Calculated properties

LaYAl2O6 (I-42m), uniaxially strained by +1.6% along [100] | DFT (PBEsol) | hole mass (harmonic mean over directions) 1.054 m_e | energy relative to the unstrained cell 2.446 meV/atom | uniaxial stress, positive in tension 4.643 GPa